Within r²SCAN ΔSCF on r²SCAN+rVV10 geometries, a Mo atom (in Cl2MoO2; bonded to 2 O and 2 Cl, and to 2 O of the surface) of reacted MoO2Cl2 (split into Cl2MoO (on O) and O (on Si)) on Si(111), with one OH on each top Si atom (coverage 0.87 per nm²) (remark: not checked against measurements; an idealized termination; other products may be lower; less sure, as electrons probably drifted into a level that the hole pulls down; less sure for a transition metal in a compound) is found to have a core-level Mo 3d5/2 binding-energy shift (relative to Mo bonded to 2 O and 2 Cl in gaseous MoO2Cl2) of -5.10 eV and a final-state (screening) part of the Mo 3d5/2 shift (relative to Mo bonded to 2 O and 2 Cl in gaseous MoO2Cl2) of -1.88 eV.
A Mo atom (in Cl3MoO; bonded to O and 3 Cl, and to 3 Rh of the surface) of the adsorbed product of the step MoOCl4 → MoOCl3* + Cl* on bare Rh(111) (coverage 1.01 per nm²) was studied in RPBE ΔSCF on r²SCAN+rVV10 geometries (remark: not checked against measurements; the product may have lower forms; less sure for a transition metal in a compound), where its core-level Mo 3d5/2 binding-energy shift (relative to Mo bonded to O and 4 Cl in gaseous MoOCl4, after adding the adsorbate-free surface's work function) equals -5.41 eV.
Within HSE06 ΔSCF on r²SCAN+rVV10 geometries, a Mo atom (bonded to 2 O and 2 Cl, and to 2 N of the surface) of intact adsorbed MoO2Cl2 on AlN(10-10) slab with each top Al terminated by a single NH2 and each top N by a single H (adsorbate coverage of 1.08 per nm²) (remark: not checked against measurements; less sure, as electrons probably drifted into a level that the hole pulls down; less sure for a transition metal in a compound) is found to have a core-level Mo 3d5/2 binding-energy shift (relative to Mo bonded to 2 O and 2 Cl in gaseous MoO2Cl2) of -3.41 eV.
Within r²SCAN ΔSCF on r²SCAN+rVV10 geometries, a Mo atom (in Cl2MoO2; bonded to 2 O and 2 Cl, and to Cl of the surface) of reacted MoO2Cl2 (turned into Cl3MoO2 (with Cl from the slab, on Si)) on Si0.5Ge0.5(100)-(2×1):Cl with one Cl per dimer atom (adsorbate coverage of 0.82 per nm²) (remark: not checked against measurements; one random arrangement of the alloy; other products may be lower; less sure, as electrons probably drifted into a level that the hole pulls down; less sure for a transition metal in a compound) is found to have a core-level Mo 3d5/2 binding-energy shift (relative to Mo bonded to 2 O and 2 Cl in gaseous MoO2Cl2) of -2.60 eV and a final-state (screening) part of the Mo 3d5/2 shift (relative to Mo bonded to 2 O and 2 Cl in gaseous MoO2Cl2) of -3.54 eV.